Mg2O10TiZr3 (Cm) by rigid-ion Morse (force field) -> Hill shear modulus 71.38 GPa, VRH Young's modulus 186.6 GPa, highest phonon frequency at q = 0 for the cell used in the calculation 950.8 1/cm, energy of mixing ΔE_mix (reference states: MgTi2O5 and MgZr2O5, both in space group Cmcm) 18.90 meV per atom, Poisson's ratio (Hill) 0.307, longitudinal sound velocity vl (polycrystalline) 7.868 km/s
Ag2S3Si (Cc) by PBEsol -> Hill shear modulus 16.65 GPa, VRH Young's modulus 45.97 GPa, Poisson's ratio (Hill) 0.380, longitudinal sound velocity vl (polycrystalline) 4.325 km/s, shear sound speed (polycrystalline) 1.902 km/s
AtBr3Cl3Fr3I2 (Cm) by PBEsol -> Hill shear modulus 5.55 GPa, VRH Young's modulus 14.26 GPa, highest phonon frequency at q = 0 for the cell used in the calculation 239.6 1/cm, energy of mixing ΔE_mix (reference states: FrIBrCl and FrAtBrCl, both in space group R3m) 0.039 meV per atom, Poisson's ratio (Hill) 0.285, longitudinal sound velocity vl (polycrystalline) 1.851 km/s
CaZr2Pt2 (I4/mmm) by PET-OMAD-S (machine-learned potential) -> Hill shear modulus 32.51 GPa, VRH Young's modulus 88.86 GPa, second-order elastic constant C11 176.2 GPa, second-order elastic constant C12 67.38 GPa, second-order elastic constant C13 90.25 GPa, second-order elastic constant C33 150.7 GPa
Ge2Mg3O8Zn (R-3m) by PBEsol -> Hill shear modulus 91.30 GPa, VRH Young's modulus 232.7 GPa, highest phonon frequency at q = 0 for the cell used in the calculation 741.4 1/cm, energy of mixing ΔE_mix (reference states: Mg2GeO4 and Zn2GeO4, both in space group Fd-3m) -4.029 meV per atom, Poisson's ratio (Hill) 0.275, longitudinal sound velocity vl (polycrystalline) 7.818 km/s
CdO6Sn2Sr (R3) by PET-OMAD-S (machine-learned potential) -> Hill shear modulus 43.88 GPa, VRH Young's modulus 117.6 GPa, highest phonon frequency at q = 0 for the cell used in the calculation 600.1 1/cm, energy of mixing ΔE_mix (reference states: CdSnO3 and SrSnO3, both in space group R-3) -2.999 meV per atom, Poisson's ratio (Hill) 0.341, longitudinal sound velocity vl (polycrystalline) 5.316 km/s
AlAs6Ga2In3 (P-4m2) by PBEsol -> Hill shear modulus 32.25 GPa, VRH Young's modulus 82.36 GPa, second-order elastic constant C11 110.4 GPa, second-order elastic constant C12 27.55 GPa, second-order elastic constant C13 46.81 GPa, second-order elastic constant C33 90.06 GPa
BaO6PbW (P312) by CHGNet 0.3.0+D3(BJ) (machine-learned potential) -> Hill shear modulus 29.62 GPa, VRH Young's modulus 79.00 GPa, second-order elastic constant C11 156.4 GPa, second-order elastic constant C12 77.40 GPa, second-order elastic constant C13 55.36 GPa, second-order elastic constant C33 79.45 GPa